Calculated properties

formula	symmetry	case	method	remark	average Fermi velocity [10⁵ m/s]
Al3Cu	R-3m	+1.5% equibiaxial strain in (11-20), other strain components zero	PBEsol	doubtful	10.29
bismuth antimonide (BiSb)	Fm-3m	-	PBEsol	-	6.980
L12 Au3Ni	-	P = 4 GPa	PBEsol	-	4.938
AgAu	Pm-3m	-	PBE+SOC	doubtful	11.01
CoCuNiPt	Pmmm	-	PBEsol	doubtful	2.305
LiMoTa2	Fm-3m	-	WC	doubtful	3.641
CuPt	P4/mmm	P = 1.5 GPa	PBE	-	4.141
AuCu3-type Ga3Sc	-	-	LAK	doubtful	6.416